DFT results

formula & case & theory & remark & effective electron–electron correlation energy U [eV] \\
\hline
O_i in low-density a-InGaZnO$_4$ (ρ = 4.75 g/cm³) & at a site where it rests at charge 0 as a peroxide ion, with O bonded to Zn at 1.95 Å, In at 2.15 Å, and O bonded to Zn at 2.12 Å, In at 2.29 Å, In at 2.31 Å & HSE06 & a learned potential made the glass; not checked against measurements, and a related check on crystals missed; a single hole may be bound too weakly; one site in one model & -0.32 \\